Simulation summary

otherwise H-covered GaN(0001), reaction SiH3* + H* → SiH4(g) (recombinative desorption) at two neighbouring top atoms (Ga-SiH3 and Ga-H), H on three top atoms in four, 1.05 nm² cell; r2SCAN+rVV10 (remark: the surface rearranged as it relaxed); zero-point vibrational contribution to the energy of reaction to the separated products -0.05 eV
clean β-Mo2N(001) surface, etch step Cl2(g) → 2 Cl (each on 2 Mo) (Cl2 breaking its Cl-Cl bond), lateral cell area of 1.44 nm²; r2SCAN+rVV10 (remark: r2SCAN+rVV10's magnetism here may be an artefact; the surface is metastable, as it has a lower form); zero-point vibrational energy correction to the reaction energy, separated reactants to product 0.03 eV
α-cristobalite SiO2(101) with 4.9 × 10¹⁴ NH2 cm⁻², etch step (*O)SiF3 + HF(g) + H2O(g) → *OH + H2O(g) + SiF4(g) (HF breaking the last Si-O back bond, with H2O as the proton's relay; once the site has reacted with 2 HF), periodic slab with a lateral area of 1.63 nm²; r2SCAN+rVV10 (remark: the surface is metastable, as it has a lower form); ZPE correction to the reaction energy (separated reactants → separated products) 0.07 eV
a-HfO2 with 6.7 OH/nm², reaction O-H* + TaCl5 → O-TaCl4* + HCl (first ligand exchange), 1.19 nm² slab cell; r2SCAN+rVV10 (remark: one patch of a glass that a learned potential made); ZPE correction to the reaction energy, separated reactants → separated products -0.10 eV
AlN (amorphous), reaction Al-N + CH3OH → Al-OCH3 + H-N of one molecule with one Al-N bond, attack at Al 4-fold coordinated by N, leaving N 3-fold coordinated by Al at 116° and 136° to the reacting bond, one 1.83 Å bond chosen for low product energy; r2SCAN+rVV10 (remark: a learned potential made the glass; other bonds change too; the molecule falls apart with no barrier); zero-point contribution to the energy of reaction (referenced to the isolated molecule and pristine glass) 0.19 eV
(100) LiF, ligand transfer F* + Ga(NMe2)3 → NMe2* + GaF(NMe2)2, which hands NMe2 to a top Li atom (originally bonded to 5 F), lateral cell area of 1.18 nm²; r2SCAN+rVV10 (remark: the product has a lower form); ZPE correction to the reaction energy (separated reactants → separated products) 0.04 eV
Al3O3N (amorphous), reaction Al-O + NH3 → Al-NH2 + H-O of one molecule with one Al-O bond, one bond picked for low TS energy, r = 1.98 Å, attacked Al coordination: 4 O + 1 N, leaving O coordination: 3 Al (89°, 138° to the bond); r2SCAN+rVV10 (remark: a learned potential made the glass; other bonds change too; the attacked bond doesn't fully break); zero-point contribution to the energy of reaction (referenced to the isolated molecule and pristine glass) 0.13 eV
(100) surface of Si0.5Ge0.5 in the 2×1 reconstruction with one H at each end of every dimer, etch step (*Ge)(*Si)(*SiH)GeH + H(g) → (*Ge)(*SiH)GeH2 + *Si• (H• breaking the Ge-Si back bond, from the Ge side), at a site with one Ge that starts bonded to H at 1.54, Si at 2.40, Si at 2.46 and Ge at 2.44 Å, whose 2.40 Å bond breaks, 1.22 nm² cell; r2SCAN+rVV10 (remark: one random arrangement of the alloy); change in zero-point energy from the separated reactants to the product 0.18 eV
bare Cu(111), reaction Cl* + AlMe2* → AlMe2Cl (ligand's removal by a reducing agent's fragment; following AlMe2Cl → AlMe2* + Cl*; the grafted Al is bonded to three Cu of the surface), 0.88 nm² cell; r2SCAN+rVV10; zero-point vibrational contribution to the energy of reaction to the separated products 0.01 eV
(110)-oriented germanium in which every top surface atom carries one F atom, etch step (*Ge)GeF3 + *Ge-F → *Ge + *Ge + GeF4(g) (GeF4 leaving, with a neighbour's F; once the site has reacted with 2 F2), periodic slab with a lateral area of 1.36 nm²; r2SCAN+rVV10 (remark: may include the relief of strain in an etched pit; other bonds change too); ΔE_ZPE to the separated products -0.06 eV
fluorinated wurtzite ZnO (10-10) surface with an F coverage of 11.9 nm⁻², ligand transfer F* + Al(NMe2)3 → NMe2* + AlF(NMe2)2, which hands NMe2 to a top Zn atom (originally bonded to 4 F and 1 O), lateral cell area of 1.34 nm²; r2SCAN+rVV10 (remark: the surface is metastable, as it has a lower form); ZPE correction to the reaction energy (separated reactants → separated products) -0.01 eV
θ-TaN(0001) with Ta termination, bare, etch step O3(g) → O (on 3 Ta) + O2 (near the surface, with no covalent bond to it) (O3 breaking its O-O bond), lateral cell area of 0.89 nm²; r2SCAN+rVV10 (remark: its electronic state is in doubt; the surface is metastable, as it has a lower form); zero-point vibrational energy correction to the reaction energy, separated reactants to product 0.01 eV